Calculated properties

Ca3Au3Ga (C2/m) / r2SCAN / ΔH_f -0.78 eV atom⁻¹
Na₃GaSn₃S₈ (R3̄m) / r2SCAN / ΔH_f -0.80 eV atom⁻¹
Co₂SnP (Pmmn) / r2SCAN / ΔH_f -0.30 eV atom⁻¹
Ag₄ZrF₁₀ (I4/m) / r2SCAN / ΔH_f -2.17 eV atom⁻¹
LaNiAgSn₂ (P4/nmm) / r2SCAN / ΔH_f -0.58 eV atom⁻¹
Sc₃ZnAl₃ (Imm2) / r2SCAN / ΔH_f -0.45 eV atom⁻¹
Ni₂Mn₃Sb(PO₄)₆ (P1) / r2SCAN+U / ΔH_f -2.15 eV atom⁻¹
DyMoB₄ (Pbam) / r2SCAN / ΔH_f -0.69 eV atom⁻¹
MnInIBr₄ (C2/m) / r2SCAN+U+rVV10 / ΔH_f -0.92 eV atom⁻¹
Na₃Hg₂F₈ (C2/m) / r2SCAN / ΔH_f -2.11 eV atom⁻¹
LiEuGe2 (Pnma) / r2SCAN / ΔH_f -0.66 eV atom⁻¹
C₆H₂Cl₂INO₂ (Pnma) / r2SCAN+rVV10 / ΔH_f -0.02 eV atom⁻¹
MgPdZn₁₁ (C2/m) / r2SCAN / ΔH_f -0.12 eV atom⁻¹
Zn₃Fe₈GaO₁₆ (Pm) / r2SCAN+U / ΔH_f -1.72 eV atom⁻¹
Pb₂CrF₆ (P1̄) / r2SCAN+U / ΔH_f -2.61 eV atom⁻¹
LuBiTe₃ (R3m) / r2SCAN+rVV10 / ΔH_f -0.89 eV atom⁻¹
HoAgSe2 (I41md) / r2SCAN / ΔH_f -1.40 eV atom⁻¹
La3Ni2Pd2Ge4 (Immm) / r2SCAN / ΔH_f -0.88 eV atom⁻¹
FeTe₃O₇Br (P2₁/c) / r2SCAN+U / ΔH_f -1.22 eV atom⁻¹
MgRhSi (P4/nmm) / r2SCAN / ΔH_f -0.67 eV atom⁻¹
Be₃(PO₄)₂ (C2/c) / r2SCAN / ΔH_f -2.71 eV atom⁻¹
Ti2BiSb (Pbcm) / r2SCAN / ΔH_f -0.40 eV atom⁻¹
FeRh4Ir (Pmmm) / r2SCAN / ΔH_f -0.04 eV atom⁻¹
Cs₂RbInCl₆ (Pmmn) / r2SCAN+rVV10 / ΔH_f -2.03 eV atom⁻¹
Nb₂Co₃Ru₃ (Pmmm) / r2SCAN / ΔH_f -0.10 eV atom⁻¹
RhPt₂ (Immm) / r2SCAN / ΔH_f -0.03 eV atom⁻¹
BaSeO₃ (Pnma) / r2SCAN / ΔH_f -2.07 eV atom⁻¹ [measured: BaSeO3 (P21/m): formation enthalpy = -1040.6 kJ/mol (single crystal, 298 K)]
Ca2MgTeO6 (C2/m) / r2SCAN / ΔH_f -2.53 eV atom⁻¹
ZrPdGa (P63/mmc) / r2SCAN / ΔH_f -0.77 eV atom⁻¹
Mg₆Ga₅Sn (Immm) / r2SCAN / ΔH_f -0.11 eV atom⁻¹
TaRh₂Te₆ (C2/m) / r2SCAN+rVV10 / ΔH_f -0.40 eV atom⁻¹
Zn3Al2 (P21/m) / r2SCAN / ΔH_f 0.03 eV atom⁻¹